DD-r²SCAN gives the point defect Hfᵢ in c-Si (spin magnetic moments of 3 and 2 μB in charge states +1 and 0, respectively) (remark: the spin is unsure) a configuration-coordinate difference ΔQ between the q = +1 and q = 0 equilibrium geometries of 0.76 amu^½ Å and a maximum ionic displacement between the +1 and 0 charge states of 0.04 Å.
transition-state theory on rev-vdW-DF2 with r²SCAN+rVV10's prefactor gives a single Co adatom on bare α-quartz SiO2(0001), closed by siloxane bridges (remark: the same calculation in r2SCAN+rVV10 missed its lab check on barriers; the search for paths was incomplete; a saddle lies slightly off the traced path) a per-path rate constant for hopping in the direction with the second-lowest barrier at 25 °C of 1.5e+11 s⁻¹.
ωB97M-V/C-PCM//B3LYP-D4 gives the aqueous cleavage of the Si-O bond of Si(OH)3-OB(OH)3⁻ (a cluster model of borosilicate glass) by HF with H3O⁺ (associative mechanism, 3 additional explicit waters, preformed etchant complex at 1 mol/L) (remark: this method missed its lab check) an activation free energy at 25 °C (largest rise from the reactants or any earlier minimum) of 54.1 kJ/mol and a decadic logarithm of the Eyring–Polanyi rate per bond in s⁻¹ at 25 °C with the pre-formed etchant complex at 1 mol dm⁻³ of 3.3.
rev-vdW-DF2 gives Sc(CH3C(CH2)CH3)Cp2 adsorbed on Al/Sc-terminated Al3Sc(111) (remark: some starts fell apart, so it may be short-lived) a closest Sc(ads)–Al(surf) contact of 3.42 Å, a closest C(ads)–Sc(surf) contact of 2.80 Å, a longest intra-adsorbate Sc-C bond length of 2.59 Å and a max. C-C bond length (adsorbate) of 1.49 Å.